First-principles data

[r2SCAN+rVV10] Li atom adsorbed on free-standing defective graphene with a tetravacancy, one C and its first-neighbour shell being absent, at its landing site (remark: this method missed its lab check): distance of the atom from the monolayer mid-plane = 0.85 Å
[r2SCAN+rVV10] one Cr atom on free-standing graphene with a six-atom hole (one ring) whose 6 rim atoms each carry one H, at the transition state for passing through: distance of the atom from the monolayer mid-plane = 0.72 Å, Bader charge of Cr = 0.92 e, Hirshfeld spin population of Cr, N↑ − N↓ = 3.61 Bohr magnetons, total magnetic moment = 4 Bohr magnetons, shortest chromium–hydrogen distance = 1.65 Å, shortest chromium–carbon distance = 1.98 Å